Simulation summary

K3Ta2NbO9 in P4/mmm, neutral F at an interstitial site, 30-atom supercell, referenced to the pure elements / SevenNet-0 (machine-learned potential) / defect formation energy: 0.49 eV
ZrHfS2Se2 in P-3m1, neutral H at an interstitial site, 24-atom supercell, referenced to the pure elements / PET-OMat-S+D3(BJ) (machine-learned potential) / defect formation energy: 0.53 eV
Zr2AlN in P63/mmc, neutral N vacancy, 32-atom cell, from the pure elements / DFT (PBE) / defect formation energy: 4.40 eV
GaAlNAs in R3m, neutral missing N atom, 28-atom supercell, referenced to the pure elements / r2SCAN+rVV10 (remark: doubtful: it includes the strain energy of another functional's geometry) / defect formation energy: 1.49 eV
Ge9Si in Cm, neutral Si-on-Ge antisite (site 5 of 9), 30-atom cell, Si-rich / DFT-LDA (remark: doubtful) / defect formation energy: 0.05 eV
RuCuAl4 in P4/mmm, neutral Ru-on-Al antisite defect, 24-atom supercell, referenced to the pure elements / PET-MAD-S 1.6 (machine-learned potential) / defect formation energy: 1.07 eV
GaAl2As2Sb in P3m1, neutral Ga-on-Al antisite (next to 1 As and 3 Sb), 24-atom cell, from the pure elements / PBE+D4 (remark: doubtful: it includes the strain energy of another functional's geometry) / defect formation energy: 0.05 eV
Hf2V2GeSi in P4mm, neutral Ge-on-Si antisite defect, 24-atom supercell, referenced to the pure elements / DFT-LDA (remark: doubtful: it includes the strain energy of another functional's geometry) / defect formation energy: 0.29 eV
InGaZnO4 in R3m, neutral O vacancy (next to 1 Ga and 3 Zn), 28-atom cell, from the pure elements / DFT (PBEsol) / defect formation energy: 4.33 eV
Sn3SSeTe in P3m1, neutral interstitial Se, 24-atom supercell, referenced to the pure elements / r2SCAN meta-GGA / defect formation energy: 1.87 eV
InAl3P4 in I-42m, neutral missing Al atom (site 2 of 2), 32-atom supercell, referenced to the pure elements / DFT (PBEsol) / defect formation energy: 5.00 eV
trilithium antimonide (Li3Sb) in Fm-3m, neutral missing Li atom (next to 8 Li), 64-atom host supercell, Li-rich regime / r2SCAN+D3(BJ) (remark: doubtful: it includes the strain energy of another functional's geometry) / defect formation energy: 0.99 eV
RuCoPd2Si8 in P2/m, neutral Co-on-Pd antisite (site 1 of 2), 24-atom cell, from the pure elements / PET-OMat-S (machine-learned potential) (remark: doubtful: it relaxed to a cell whose proportions differ from the given one's by over 8%) / defect formation energy: -0.04 eV
wurtzite zinc(II) sulfide, neutral Li at an interstitial site, 36-atom host supercell, S-rich regime / DFT (PBE) / defect formation energy: 1.00 eV
SnGe7 in P3m1, neutral Sn-on-Ge antisite defect (site 2 of 7), 32-atom host supercell, Sn-rich regime / DFT (PBEsol) (remark: doubtful) / defect formation energy: 0.19 eV
Zr3TiN4 in Pm-3m, neutral Zr-on-Ti antisite defect, 32-atom supercell, referenced to the pure elements / PET-OMAD-S (machine-learned potential) / defect formation energy: -0.42 eV
FeB-type hafnium monosilicide, neutral missing Si atom, 32-atom host supercell, Hf-rich regime / r2SCAN meta-GGA / defect formation energy: 0.97 eV
gallium monosulfide (GaS) in R-3m, neutral missing S atom, +2.4% biaxial (0001) strain, 52-atom supercell, S-rich conditions / r2SCAN+D4 (remark: doubtful: it includes the strain energy of another functional's geometry) / defect formation energy: 3.70 eV
W2SiGe in Pmm2, neutral W vacancy (next to 4 Ge and 2 Si), 32-atom cell, from the pure elements / DFT (PBE) / defect formation energy: 1.35 eV
Ge3STe2 in Cm, neutral H at an interstitial site, 24-atom supercell, referenced to the pure elements / optB88-vdW (remark: doubtful: it includes the strain energy of another functional's geometry) / defect formation energy: 1.27 eV
hexagonal lanthanum(III) oxide in P-3m1, neutral missing La atom, 30-atom host supercell, O-rich regime / r2SCAN meta-GGA / defect formation energy: 4.39 eV
LaSbTe in P4/nmm, neutral missing Te atom, 24-atom supercell, referenced to the pure elements / DFT (PBEsol) / defect formation energy: 2.63 eV
CdMgZn2S4 in P3m1, neutral missing Mg atom, 32-atom supercell, referenced to the pure elements / DFT-LDA (remark: doubtful: it includes the strain energy of another functional's geometry) / defect formation energy: 5.86 eV
silver indium diselenide (AgInSe2) in P4/nmm, neutral missing Ag atom, 32-atom supercell, referenced to the pure elements / DFT (PBE) (remark: doubtful: it includes the strain energy of another functional's geometry) / defect formation energy: 0.35 eV